Within r²SCAN+U, RbCuO in I4/mmm is found to have a mass density of 4.20 g/cc and an energy above the convex hull of competing phases of -57 meV atom⁻¹.